Calculated properties

monoclinic P21/c ZrO₂ with 6.25% cation-site Nd doping and 1.56% of O sites vacant for charge compensation (in-plane lattice fixed to the polar phase's (001) plane at -2% biaxial strain, most stable orientation of this phase, one Zr₃₀Nd₂O₆₃ special quasirandom structure) was studied in r²SCAN+rVV10, where its average Z*_Born(Nd) equals 4.20 e, its average Z*_Born(Zr) equals 5.29 e and its average Z*_Born(O) equals -2.65 e.